{"compound": "TlNiGaF6(11-20) surface", "space_group": "P312", "system": "7.8-Å-thick slab", "method": "PBEsol", "ionization energy [eV]": 6.2}
{"compound": "Al2BAs3(010) surface", "space_group": "Imm2", "system": "11.4-Å-thick slab", "method": "LAK", "ionization energy [eV]": 4.9}
{"compound": "NiSiSe", "system": "(100) film, about 8 Å thick, with tellurium in place of the outermost selenium", "method": "r2SCAN", "ionization energy [eV]": 4.6}
{"compound": "SnPt2Se6", "space_group": "P-31m", "system": "sheet, 1-layer slab", "method": "r2SCAN", "ionization energy [eV]": 6.1}
{"compound": "CaZnAsH(11-20) surface", "space_group": "R-3m", "system": "8.2-Å-thick slab", "method": "PBEsol", "ionization energy [eV]": 4.1}
{"compound": "GaAl4As4Sb(100) surface", "space_group": "I-4m2", "system": "4.1-Å-thick slab", "method": "r²SCAN+rVV10", "ionization energy [eV]": 5.3}
{"compound": "AgZnGaSe3(010) surface", "space_group": "Cm", "system": "6.0-Å-thick slab", "method": "N12-SX", "remark": "doubtful: this k-mesh is coarse for a metal", "ionization energy [eV]": 6.0}
{"compound": "Bi2STeI2", "system": "sheet", "method": "HSEsol", "remark": "doubtful", "ionization energy [eV]": 6.7}
{"compound": "HgGeSe(110) surface", "space_group": "Pmn2_1", "system": "13.3-Å-thick slab", "method": "r2SCAN", "ionization energy [eV]": 4.8}
{"compound": "HgSnSe(11-20) surface", "space_group": "P3m1", "system": "10.3-Å-thick slab", "method": "r2SCAN", "ionization energy [eV]": 4.8}
{"compound": "LuBiO4(001) surface", "space_group": "P2/c", "system": "8.1-Å-thick slab", "method": "PBEsol", "ionization energy [eV]": 7.3}
{"compound": "disodium peroxide (NaO)", "space_group": "P6_3/mmc", "system": "(11-20) surface plane, 5.5-Å-thick slab", "method": "r2SCAN", "ionization energy [eV]": 3.4}
{"compound": "SrAg2Te2(11-20) surface", "space_group": "P-3m1", "system": "9.3-Å-thick slab", "method": "HISS", "ionization energy [eV]": 5.1}
{"compound": "indium(II) sulfide (InS)", "space_group": "R-3m", "system": "sheet, 4-layer stack", "method": "r²SCAN+D3(BJ)-ATM+SOC", "ionization energy [eV]": 6.1}
{"compound": "Al5P2AsSb2(100) surface", "space_group": "Imm2", "system": "4.1-Å-thick slab", "method": "PBEsol", "ionization energy [eV]": 5.6}
{"compound": "Ga5P2As2Sb(100) surface", "space_group": "C2", "system": "13.4-Å-thick slab", "method": "PBEsol", "ionization energy [eV]": 4.8}